We ran r²SCAN on In<sub>5</sub>GaTe<sub>4</sub>Se<sub>2</sub> (P3m1) and found that its unit cell dimension a is 4.286 Å and its cell parameter along the c axis is 21.02 Å.
We ran HSE06 on a (110)-oriented surface of rutile molybdenum dioxide (slab thickness = 3.5 Å) and found that its electronic density of states near the Fermi level (within about 0.2 eV) is 0.392 states/eV per atom.